{"compound": "(203) Y4IrTe surface", "space_group": "Pnma", "method": "DFT-r2SCAN", "surface energy [J/m2]": 0.9}
{"compound": "(100) Na2CuAs surface", "space_group": "Cmcm", "method": "DFT-r2SCAN", "surface energy [J/m2]": 0.4}
{"compound": "Sc3ZrO", "space_group": "R3m", "system": "(01-15) surface", "method": "DFT-r2SCAN", "surface energy [J/m2]": 1.5}
{"compound": "(211) NiZn4 surface", "space_group": "I4/m", "system": "without spin polarization", "method": "DFT-r2SCAN", "surface energy [J/m2]": 1.3}
{"compound": "MgCdSeS", "space_group": "P3m1", "system": "(10-10) surface", "method": "DFT-r2SCAN", "surface energy [J/m2]": 0.4}
{"compound": "HgZnO2", "space_group": "R-3m", "system": "(11-20) surface", "method": "DFT-r2SCAN", "surface energy [J/m2]": 0.5}
{"compound": "(10-12) Sc2BiSe surface", "space_group": "P63/mmc", "method": "DFT-r2SCAN", "surface energy [J/m2]": 0.7}
{"compound": "(11-20) TbPt2Cu3 surface", "space_group": "P6/mmm", "method": "DFT-r2SCAN", "surface energy [J/m2]": 1.7}
{"compound": "(010) AgGaTeSe surface", "space_group": "Cc", "method": "DFT-r2SCAN", "surface energy [J/m2]": 0.3}
{"compound": "(211) In4Sb3Se surface", "space_group": "I-42m", "method": "r2SCAN+rVV10", "surface energy [J/m2]": 0.4}
{"compound": "NaAl6Sb7Te8Cl24", "space_group": "P1", "system": "(11-2) surface", "method": "r2SCAN+rVV10", "surface energy [J/m2]": 0.2}
{"compound": "(103) ZrNb2C3 surface", "space_group": "Immm", "method": "DFT-r2SCAN", "surface energy [J/m2]": 1.6}